Computed values

W in place of one Si atom 4.2 Å below the Si-terminated TaSi2(10-12) surface; r2SCAN+rVV10 on rescaled rev-vdW-DF2 geometries (remark: the same calculation in rev-vdW-DF2 missed its lab check on pure metals); substitution energy (W taken from solid W, Si returned to solid Si): 2.47 eV
Ru in place of one Si atom in the top plane of the Ru/Si-terminated CsCl-type RuSi(110) surface; rev-vdW-DF2 (remark: this method missed its lab check on pure metals); substitution energy (Ru taken from solid Ru, Si returned to solid Si): 2.49 eV; segregation energy (from the like site 4.2 Å deep, negative if this site is favored): -0.42 eV
RhAl(110) slab with one Zn atom substituted at the Rh site 0.2 Å below its Al/Rh-terminated surface; r2SCAN+rVV10 on rescaled rev-vdW-DF2 geometries (remark: the same calculation in rev-vdW-DF2 missed its lab check on pure metals); substitution energy (Zn taken from solid Zn, Rh returned to solid Rh): 1.14 eV; segregation energy (from the like site 4.3 Å deep, negative if this site is favored): -1.57 eV
Mo substituting for one Al atom at a depth of 2.1 Å in Al/Co-terminated CoAl(110); RPBE on rescaled rev-vdW-DF2 geometries (remark: the same calculation in rev-vdW-DF2 missed its lab check on pure metals); substitution energy (Mo taken from solid Mo, Al returned to solid Al): 1.08 eV; segregation energy (from the like site 4.1 Å deep, negative if this site is favored): -0.55 eV
Ru(101̄1) with one Ru atom 4.4 Å below the surface replaced by B; rev-vdW-DF2 (remark: this method missed its lab check on pure metals); substitution energy (B taken from gaseous BH3 minus 3/2 H2, Ru returned to solid Ru): 0.87 eV
I_Si in ScSi(010) (Sc-terminated, site depth 2.1 Å), axes c < a < b; BEEF-vdW on rescaled rev-vdW-DF2 geometries (remark: the same calculation in rev-vdW-DF2 missed its lab check on pure metals); substitution energy (I taken from gaseous HI minus ½ H2, Si returned to solid Si): 1.98 eV; segregation energy (from the like site 5.4 Å deep, negative if this site is favored): -0.39 eV
C substituting for one Al atom at a depth of 4.9 Å in Al/Sc-terminated Al₃Sc(111), C relaxes off the site; RPBE on rescaled rev-vdW-DF2 geometries (remark: the same calculation in rev-vdW-DF2 missed its lab check on pure metals); substitution energy (C taken from gaseous CH4 minus 2 H2, Al returned to solid Al): 3.56 eV
Al-terminated RuAl(100) with one Al atom in the surface plane replaced by In; BEEF-vdW on rescaled rev-vdW-DF2 geometries (remark: the same calculation in rev-vdW-DF2 missed its lab check on pure metals); substitution energy (In taken from gaseous InH3 minus 3/2 H2, Al returned to solid Al): -1.27 eV; segregation energy (from the like site 5.8 Å deep, negative if this site is favored): -1.41 eV
W in place of one Ir atom 0.3 Å below the Al/Ir-terminated IrAl(110) surface; RPBE on rescaled rev-vdW-DF2 geometries (remark: the same calculation in rev-vdW-DF2 missed its lab check on pure metals); substitution energy (W taken from solid W, Ir returned to solid Ir): 2.49 eV; segregation energy (from the like site 4.4 Å deep, negative if this site is favored): -0.46 eV
Mg in place of one Nb atom 0.7 Å below the Si-terminated NbSi2(10-12) surface; BEEF-vdW on rescaled rev-vdW-DF2 geometries (remark: the same calculation in rev-vdW-DF2 missed its lab check on pure metals); substitution energy (Mg taken from solid Mg, Nb returned to solid Nb): 0.97 eV; segregation energy (from the like site 4.1 Å deep, negative if this site is favored): -2.00 eV
I in place of one Si atom 2.5 Å below the Ni/Si-terminated NiSi(111) surface, axes b < a < c; BEEF-vdW on rescaled rev-vdW-DF2 geometries (remark: the same calculation in rev-vdW-DF2 missed its lab check on pure metals); substitution energy (I taken from gaseous HI minus ½ H2, Si returned to solid Si): 3.30 eV; segregation energy (from the like site 4.9 Å deep, negative if this site is favored): -0.20 eV
Ir(100) with one Ir atom 3.8 Å below the surface replaced by P; RPBE on rescaled rev-vdW-DF2 geometries (remark: the same calculation in rev-vdW-DF2 missed its lab check on pure metals; the real surface reconstructs, unlike this one); substitution energy (P taken from gaseous PH3 minus 3/2 H2, Ir returned to solid Ir): 1.56 eV
Si-terminated NiSi₂(111) with one Si atom in the surface plane replaced by H, H sits at the side of the vacancy, whose formation is included; BEEF-vdW on rescaled rev-vdW-DF2 geometries (remark: the same calculation in rev-vdW-DF2 missed its lab check on pure metals; metastable, as the impurity lies lower away from the site); substitution energy (H taken from gaseous ½ H2, Si returned to solid Si): 0.96 eV; segregation energy (from the like site 4.6 Å deep, negative if this site is favored): -0.21 eV
Si on Ta's site in amorphous Ta36Si14N50, mean over sites; PBEsol on r2SCAN geometries (remark: not checked against measurements; a learned potential made the glass; only 1 site gave a value); substitution energy (against bulk Si and bulk Ta): 0.89 eV
Ge in place of one Mo atom 2.4 Å below the Si-terminated Mo3Si(110) surface; r2SCAN+rVV10 on rescaled rev-vdW-DF2 geometries (remark: the same calculation in rev-vdW-DF2 missed its lab check on pure metals); substitution energy (Ge taken from solid Ge, Mo returned to solid Mo): 1.85 eV; segregation energy (from the like site 4.1 Å deep, negative if this site is favored): 0.03 eV
Hf_Pt in PtSi(011) (Si-terminated, site depth 4.0 Å), axes b < a < c; RPBE on rescaled rev-vdW-DF2 geometries (remark: the same calculation in rev-vdW-DF2 missed its lab check on pure metals); substitution energy (Hf taken from solid Hf, Pt returned to solid Pt): 0.77 eV
Cu(100) with one Cu atom 1.8 Å below the surface replaced by Sb; rev-vdW-DF2 (remark: this method missed its lab check on pure metals; metastable, as a structure with a displaced host atom lies lower); substitution energy (Sb taken from gaseous SbH3 minus 3/2 H2, Cu returned to solid Cu): -0.64 eV; segregation energy (from the like site 5.4 Å deep, negative if this site is favored): 0.22 eV
Si-terminated C54-TiSi₂(111) with one Ti atom 1.0 Å below the surface replaced by Pt, axes a < b < c; r2SCAN+rVV10 on rescaled rev-vdW-DF2 geometries (remark: the same calculation in rev-vdW-DF2 missed its lab check on pure metals; the clean surface is partly reconstructed); substitution energy (Pt taken from solid Pt, Ti returned to solid Ti): 0.27 eV; segregation energy (from the like site 4.7 Å deep, negative if this site is favored): -1.28 eV
single Pt_Si defect 4.5 Å beneath the Si-terminated IrSi(011) surface, axes b < a < c; r2SCAN+rVV10 on rescaled rev-vdW-DF2 geometries (remark: the same calculation in rev-vdW-DF2 missed its lab check on pure metals; a whole plane shifted sideways, so it may depend on the slab's size); substitution energy (Pt taken from solid Pt, Si returned to solid Si): 3.23 eV
Hf in place of one W atom 4.4 Å below the W(110) surface; r2SCAN+rVV10 on rescaled rev-vdW-DF2 geometries (remark: the same calculation in rev-vdW-DF2 missed its lab check on pure metals); substitution energy (Hf taken from solid Hf, W returned to solid W): -0.29 eV
Ru-site Rh in amorphous Ru₇₀Ta₃₀, mean over sites; DFT-r2SCAN (remark: not checked against measurements; a learned potential made the glass); substitution energy (against bulk Rh and bulk Ru): -0.28 eV
Cl in place of one Ni atom 5.2 Å below the ferromagnetic Ni(100) surface; rev-vdW-DF2 (remark: this method missed its lab check on pure metals); substitution energy (Cl taken from gaseous HCl minus ½ H2, Ni returned to ferromagnetic solid Ni): 2.81 eV
S in place of one Rh atom in the top plane of the Rh(110) surface; BEEF-vdW on rescaled rev-vdW-DF2 geometries (remark: the same calculation in rev-vdW-DF2 missed its lab check on pure metals); substitution energy (S taken from gaseous H2S minus H2, Rh returned to solid Rh): -1.38 eV; segregation energy (from the like site 5.2 Å deep, negative if this site is favored): -2.31 eV
Al(111) with one Al atom 4.7 Å below the surface replaced by Sb; BEEF-vdW on rescaled rev-vdW-DF2 geometries (remark: the same calculation in rev-vdW-DF2 missed its lab check on pure metals); substitution energy (Sb taken from gaseous SbH3 minus 3/2 H2, Al returned to solid Al): -0.14 eV
Mo-site Ti in amorphous MoN, mean over sites; DFT-r2SCAN (remark: not checked against measurements; a learned potential made the glass); substitution energy (against bulk Ti and bulk Mo): -2.26 eV
W substituting for one Co atom at a depth of 3.0 Å in Co/Si-terminated CoSi(100); BEEF-vdW on rescaled rev-vdW-DF2 geometries (remark: the same calculation in rev-vdW-DF2 missed its lab check on pure metals; the clean slab may be magnetic); substitution energy (W taken from solid W, Co returned to ferromagnetic solid Co): 2.13 eV
TiSi(210) slab with one F atom substituted at the Ti site 3.1 Å below its Si/Ti-terminated surface, axes b < c < a, F relaxes off the site; r2SCAN+rVV10 on rescaled rev-vdW-DF2 geometries (remark: the same calculation in rev-vdW-DF2 missed its lab check on pure metals); substitution energy (F taken from gaseous HF minus ½ H2, Ti returned to solid Ti): 3.44 eV; segregation energy (from the like site 5.1 Å deep, negative if this site is favored): -0.69 eV
Pd(100) with one Pd atom 3.9 Å below the surface replaced by I; rev-vdW-DF2 (remark: this method missed its lab check on pure metals); substitution energy (I taken from gaseous HI minus ½ H2, Pd returned to solid Pd): 0.10 eV
single Sb-for-Si substitution in the top atomic layer of the Si-terminated (112) facet of tetragonal-phase WSi₂; r2SCAN+rVV10 on rescaled rev-vdW-DF2 geometries (remark: the same calculation in rev-vdW-DF2 missed its lab check on pure metals); substitution energy (Sb taken from gaseous SbH3 minus 3/2 H2, Si returned to solid Si): -2.22 eV; segregation energy (from the like site 4.4 Å deep, negative if this site is favored): -2.94 eV
substitutional phosphorus impurity on a host site 2.3 Å below the stepped (321) face of molybdenum; rev-vdW-DF2 (remark: this method missed its lab check on pure metals); substitution energy (P taken from gaseous PH3 minus 3/2 H2, Mo returned to solid Mo): -0.21 eV; segregation energy (from the like site 4.0 Å deep, negative if this site is favored): -0.05 eV
W on Cu's site in amorphous Cu50Ta50, mean over sites; RPBE on r2SCAN geometries (remark: not checked against measurements; a learned potential made the glass; only 2 sites gave a value); substitution energy (against bulk W and bulk Cu): 0.59 eV
Ti-site Ru in amorphous Ti₃₈B₂₅N₃₇, mean over sites; RPBE on r2SCAN geometries (remark: not checked against measurements; a learned potential made the glass); substitution energy (against bulk Ru and bulk Ti): 2.48 eV